SevenNet-l3i5 (machine-learned potential) run on Ba2HfBiO6 in R-3 finished: formation energy = -2.55 eV/atom
DFT (PBEsol) run on Pb5HgS6 in C2/m, (001)-plane biaxial strain: +1.6%, cell clamped out of plane finished: electron effective mass = 0.21 m_e
MACE-MPA-0 (machine-learned potential) run on IrAgCu2Ga4 in P3m1 finished: formation energy = -0.14 eV/atom
hybrid DFT (HSE06) run on Bi2SO5 in P1 finished: calculated smallest direct gap = 3.753 eV, hole mass (harmonic mean over directions) = 0.837 m_e
mBJ run on K5AgO2Se in P4/mmm (remark: doubtful) finished: hole mass (harmonic mean over directions) = 3.266 m_e
OFR2 run on La2Ru2SnSi in P4mm (remark: doubtful: it includes the strain energy of another functional's geometry) finished: formation energy = -0.66 eV/atom
HSE06+D3(BJ) run on C6H8F4Hg2N2 in P-1 finished: calculated smallest direct gap = 4.000 eV, shear modulus (Hill average) = 7.89 GPa, Young's modulus (Hill average) = 21.55 GPa, Poisson's ratio (Hill average) = 0.366
PBEsol+D3(BJ) run on BaSrO4 in C2/m (remark: without LO-TO splitting) finished: highest zone-center phonon = 928 cm-1
DFT (r2SCAN) run on Ti3VRh4 in I4/mmm (remark: doubtful) finished: shear modulus (Hill average) = 67.92 GPa, Young's modulus (Hill average) = 183.5 GPa, elastic constant C11 = 317.9 GPa, elastic constant C12 = 107.9 GPa, elastic constant C13 = 177.0 GPa, elastic constant C33 = 286.7 GPa
PET-OMat-S (machine-learned potential) run on Ag2CdSiTe4 in Aem2 finished: bulk modulus = 35 GPa
DFT (PBEsol) run on Pb6Mg4Se4TeS5 in Pm finished: formation energy = -0.78 eV/atom
hybrid DFT (HSE06) run on CdHg4SeTe4 in Imm2, under biaxial strain of -1% in the (001) plane finished: volume = 33.8 Å³/atom